We ran r²SCAN (VASP, mesh ang: 32) on a Σ27(115) grain boundary in Co with H at interstitial sites 1 and 3 and substitutional Si at the tight site and found that its segregation energy per point defect is -0.216 eV and its γ_GB is 0.535 J m-2.
We ran PET-MAD (a learned potential) on O/Th(111) (ε = -3%) and found that its adsorption energy of atomic oxygen at 1/4 monolayer coverage is -6.10 eV, its differential E_ad of O (θ from 1/4 to 1/2 ML) is -6.28 eV, its E_ads(O) from 1/2 to 1 ML is -6.18 eV and its vertical vibrational frequency of oxygen at a coverage of 1/4 monolayer is 362 cm^-1.
We ran PET-MAD (a learned potential) on Σ9(114) Mo with O_i at both GB sites 1 and 2 and found that its segregation energy per point defect is -2.26 eV, its γ_GB is -1.59 J m-2 and its grain boundary excess volume is 0.570 Å.
We ran r²SCAN (VASP, on a learned potential's structure, coarse mesh) on a Σ3 twist (110) grain boundary in Cu and found that its γ_GB is 0.893 J m-2.
We ran PET-MAD (a learned potential, unrelaxed) on S for Ge in plane 1 (site 3, with 1 Ti, 2 Ge and 1 Si as neighbours) at a contact of amorphous Ti0.50(Si,Ge)0.50 on Si0.5Ge0.5, sample 19 and found that its segregation energy with respect to a bulk site is -1.61 eV.
We ran PET-MAD (a learned potential) on oxygen on Ir(111), after 10 L of O2 at 450 K and found that its differential O adsorption energy at the final coverage is -2.13 eV and its integral adsorption energy per O atom is -2.46 eV.
We ran PET-MAD (a learned potential) on C migration along the O–Si⁴⁺–O path in a-SiO2 containing an oxygen vacancy under +0.2% strain (around site 6, Si–O–Si angles 118° and 123°) and found that its energy after the jump minus energy before is -1.20 eV and its migration barrier E_m is 1.55 eV.
We ran r²SCAN (our DFT code, on a learned potential's structure, coarse mesh) on the Rh Σ13(510) GB with interstitial B at site 3 and substitutional B at the small-volume site and found that its segregation energy per point defect is -1.01 eV.
When a Σ5(310) grain boundary in Mo with a vacancy at the tight site in a 3-fold supercell is calculated with PET-MAD (a learned potential), the segregation energy per point defect is -0.0797 eV, the γ_GB is 2.52 J m-2 and the grain boundary excess volume is 0.419 Å.
When a 4-fold supercell of the second variant of the (10-14) grain boundary in ruthenium with the atom at its most crowded site removed is calculated with PET-MAD (a learned potential), the segregation energy per point defect is -1.30 eV, the γ_GB is 1.73 J m-2 and the grain boundary excess volume is 0.249 Å.
When Sn for Si in the film (site 1, with 4 Si as neighbours) at a contact of amorphous Ti0.33Si0.67 on Si, sample 3 is calculated with a tunnelling model on r²SCAN (VASP, relaxed, force limit: 0.01, k points: 4, spin orbit: False), the log₁₀(ρ_c in Ω·cm²) is -9.01.
We ran PET-MAD (a learned potential) on O hopping along Ge(for Si⁴⁺)-CH2(for O)-Si⁴⁺ in amorphous SiO2, model B (across 1: Si-O-Si 114°) at -2.1% strain and found that its energy after the jump minus energy before is -0.595 eV and its migration barrier E_m is 2.36 eV.
We ran PET-MAD (a learned potential) on the Si⁰–Si²⁺–O diffusion pathway for phosphorus at the interface between (001) silicon and SiO2 (model A, entry 50: Si–Si = 2.35 Å, Si–O–Si = 148°) subjected to +3.0% strain and found that its formation energy referenced to the atom in crystalline Si is 2.14 eV and its migration barrier E_m is 1.55 eV.
We ran the mean of r²SCAN and BEEF-vdW on O2 on 3/4 ML O/Os(0001) and found that its activation energy for O2 dissociation is 0.52 eV, its energy change on dissociative chemisorption of O2 is -2.37 eV and its Φ before O2 adsorption is 6.20 eV.
When a Σ5(210) grain boundary in Cu with B in hole 1 and H in hole 2 is calculated with PET-MAD (a learned potential), the segregation energy per point defect is -0.61 eV, the γ_GB is -0.397 J m-2 and the grain boundary excess volume is 0.765 Å.
When Ga for Ge in the film (site 13, with 8 Ti and 1 Si as neighbours) at a contact of amorphous Ti0.50(Si,Ge)0.50 on Si0.5Ge0.5, sample 3 is calculated with HSE06 + SOC, the segregation energy with respect to a bulk site is -0.306 eV and the change in electron barrier height (ΔΦ_B,n) is -0.0129 eV.
When H3Si–F bond insertion by Al(OH) is calculated with OrbMol (a learned potential, on PBE0 structures), the binding energy of the pre-reaction complex is 12.79 kJ mol⁻¹, the insertion activation energy ΔE‡ is 69.80 kJ mol⁻¹ and the reaction energy ΔE is -120.25 kJ mol⁻¹.
When a-Ti0.50(Si,Ge)0.50/Si0.5Ge0.5 contact sample 2 with Se incorporated on Ge site 3 (layer 1, neighbouring atoms: 3 Ti, 2 Ge, 1 Si) is calculated with r²SCAN (VASP, relaxed), the segregation energy with respect to a bulk site is -1.76 eV, the change in electron barrier height (ΔΦ_B,n) is 0.0677 eV and the ΔV (doped − undoped) is 8.88 Å3.
When O* on V(110) is calculated with HSE06 (our DFT code), the adsorption energy of atomic oxygen at 1/4 monolayer coverage is -5.72 eV, the differential E_ad of O (θ from 1/4 to 1/2 ML) is -4.64 eV, the E_ads(O) from 1/2 to 1 ML is -3.51 eV and the change in work function at a coverage of 1/4 monolayer is -0.40 eV.
We ran DFT-HSE06 on Si hopping along Si⁰-Si²⁺-O at a Si(001)/SiO2 interface, model B (entry 46: Si-Si 2.34 Å, Si-O-Si 150°) at +5.6% strain and found that its formation energy referenced to the atom in crystalline Si is 3.39 eV and its energy after the jump minus energy before is 0.157 eV.
We ran LDA (SIESTA, on a learned potential's structure, single-ζ) on the Cl-doped Rh Σ11(113) grain boundary (substitution at the loose site) and found that its specific resistance AR is 0.7377 fΩ m².
We ran PET-MAD (a learned potential, unrelaxed) on Sn substituting for Si in plane 1 (site 2, 1 Ti, 1 Ge and 3 Si neighbors) of the amorphous Ti0.50(Si,Ge)0.50/Si0.5Ge0.5 interface (wide sample 9) and found that its segregation energy with respect to a bulk site is -0.42 eV.
When the Mo Σ3(110) twist GB co-doped with S and C on the large- and small-volume substitutional sites, respectively is calculated with LDA (SIESTA, on a learned potential's structure, single-ζ), the specific resistance AR is 1.036 fΩ m².
We ran LDA (CP2K, on a learned potential's structure) on a (10-15) grain boundary in Ru with S substituted at the large-volume site and found that its specific resistance AR is 0.7287 fΩ m².